Computed values

[r²SCAN] scheelite-type BaMoO4 in I41/a: polycrystalline shear modulus in the Voigt-Reuss-Hill approximation = 25.84 GPa, modulus of elasticity (Hill average) = 68.33 GPa, stiffness matrix element C11 = 98.04 GPa, stiffness matrix element C12 = 57.18 GPa, stiffness matrix element C13 = 45.51 GPa
[Stillinger-Weber (force field)] rhombohedral Cd2Zn3STe4 in R3m, no. 160: polycrystalline shear modulus in the Voigt-Reuss-Hill approximation = 21.23 GPa, modulus of elasticity (Hill average) = 56.10 GPa, stiffness matrix element C11 = 78.63 GPa, stiffness matrix element C12 = 38.04 GPa, stiffness matrix element C13 = 36.50 GPa, stiffness matrix element C33 = 91.99 GPa